Calculated properties

| Formula | Space group | Case | Method | Remark | Result |
|---|---|---|---|---|---|
| BrCaO | C2/m, #12 | - | rVV10 | without LO-TO splitting | maximum zone-center phonon frequency (no LO-TO splitting) 798 cm^-1 |
| Ca<sub>3</sub>V<sub>2</sub>O<sub>8</sub> (tricalcium divanadate) | C2/m, #12 | substitutional W on the vanadium site, substituted fraction x = 1/8 | PBEsol | doubtful: the cell isn't fully relaxed | substitution energy 2.3 eV |
| Sn2Ge3SeTe4 | R3m | (11-20) surface, 4.3 Å film | HSE06 | - | EA 3.7 eV |
| Cl<sub>3</sub>FrTl(110) surface | Fm-3m, #225 | thickness t = 15.6 Å | HSE06 | - | mean NN distance 2.851 Å; separation of the film's two opposite outermost atomic planes 14.95 Å; minimum interatomic distance 2.502 Å |
| O<sub>4</sub>PtSn | Cmmm, #65 | - | HISS+SOC | - | theoretical electronic band gap 2.7 eV |
| Al<sub>3</sub>AsInSb<sub>3</sub> | P1, #1 | - | PBEsol | - | theoretical maximum gap around the Fermi energy 0.334 eV; theoretical highest occupied to lowest unoccupied eigenvalue gap 0.334 eV |
| Se<sub>4</sub>Ta<sub>3</sub>Te<sub>2</sub> | Cm, #8 | - | LDA | - | near-Fermi-level density of states (DOS, window half-width ≈ 0.4 eV) 0.387 states/eV per atom |
| Sc6O3N2 | C2/m | - | OFR2 | - | formation energy -2.5 eV per atom |
| CGe<sub>3</sub>(11-20) surface | R-3m, #166 | thickness t = 3.6 Å | PBEsol | - | E<sub>vac</sub> − E<sub>VBM</sub> 4.5 eV |
| BeHgS<sub>2</sub>(11-20) surface | R3m, #160 | thickness t = 7.5 Å | r²SCAN | - | EA 4.2 eV |
| As<sub>2</sub>Ga<sub>3</sub>In<sub>3</sub>N<sub>4</sub> | P3m1, #156 | - | LDA | - | near-Fermi-level density of states (DOS, window half-width ≈ 0.4 eV) 0.153 states/eV per atom |
| GeO<sub>5</sub>Sc<sub>2</sub> | C2/c, #15 | neutral Sc monovacancy (site 3 of 3), 48-atom simulation cell, with respect to the elemental phases | OFR2 | doubtful: it includes the strain energy of another functional's geometry | E<sub>form</sub> 14.7 eV |
| LaO<sub>6</sub>Sc<sub>3</sub> | R3, #146 | substitutional Sr on the La site, substituted fraction x = 1/4 | HSE06 | - | theoretical maximum gap around the Fermi energy 5.880 eV; theoretical highest occupied to lowest unoccupied eigenvalue gap 0.000 eV; net spin magnetic moment per cell 1 μ_B; maximum atom-resolved spin moment 0.114 μ_B |
| BeTe<sub>5</sub>Zn<sub>4</sub> | R3m, #160 | substitutional Ga on the Zn site (site 3 of 4), substituted fraction x = 1/16 | r²SCAN | doubtful: the moment doesn't fit the electron count, so bands are partly filled on this k-mesh | net spin magnetic moment per cell 0.556 μ_B; maximum atom-resolved spin moment 0.138 μ_B |
| HfTe<sub>5</sub> (hafnium pentatelluride) | Cm, #8 | atomically thin sheet, 1-layer-thick film | r2SCAN+rVV10 | - | E<sub>vac</sub> − E<sub>VBM</sub> 4.9 eV |
| In<sub>6</sub>O<sub>8</sub>TaV | Pmm2, #25 | - | vdW-DF-C09 | - | hole eff. mass (directional harmonic avg.) 0.507 m₀ |
| InAlPSb | P3m1 | (11-20) surface, 10.6 Å film | PBEsol+D3(BJ) | - | E<sub>vac</sub> − E<sub>VBM</sub> 4.7 eV |
| cubic zinc dioxide(110) surface | - | thickness t = 8.6 Å | HSE06 | - | surface energy σ 1.3 J/m² |
| Ge<sub>2</sub>LaMgRh(100) surface | I-4m2, #119 | thickness t = 10.4 Å | r²SCAN | - | WF 3.6 eV |
| Hf3Cr2N5 | I4/mmm | - | PBEsol | - | lowest zone-center optical phonon frequency (negative if imaginary) 71.96 cm^-1 |
| Mg<sub>2</sub>Pd<sub>9</sub>W | P4/mmm, #123 | neutral W-on-Mg antisite, periodic cell with 48 atoms | r2SCAN-L | - | near-Fermi-level density of states (DOS, window half-width ≈ 0.4 eV) 0.516 states/eV per atom |
| Al<sub>7</sub>Ti | P2/m, #10 | - | r²SCAN | - | near-Fermi-level density of states (DOS, window half-width ≈ 0.4 eV) 0.449 states/eV per atom |
| In3SbS6 | P21/m | (010) surface, 3.8 Å film | PBEsol | - | surface energy σ 0.3 J/m² |
| FeGaHfIr(110) surface | F-43m, #216 | thickness t = 8.7 Å | r²SCAN | - | near-Fermi-level density of states (DOS, window half-width ≈ 0.2 eV) 0.596 states/eV per atom; spin polarization near the Fermi level -11.49 %; maximum atom-resolved spin moment 2.885 μ_B |